First-principles data

Crystal  Symmetry  Case  Theory  Remark  Seebeck coefficient at 600 K (doping 1e+18 per cm³) [μV/K]  Seebeck coefficient at 600 K (doping 1e+19 per cm³) [μV/K]  Seebeck coefficient at 600 K (doping 1e+20 per cm³) [μV/K]  Seebeck coefficient at 600 K (doping 1e+21 per cm³) [μV/K]
KLiSO4  P31c  holes  r2SCAN + spin-orbit coupling  -  827  628  430  232
Y3CuSnS7  P63  holes  r2SCAN + spin-orbit coupling  -  659  461  267  89
Sc2(SeO3)2(SeO4)  P21/c  electrons as charge carriers  r2SCAN + spin-orbit coupling  The electrons are so heavy that they may hop rather than move in bands, which the calculation assumes  -750  -552  -353  -154
tricalcium silicate  P63mc  holes  r2SCAN + spin-orbit coupling  -  733  534  335  124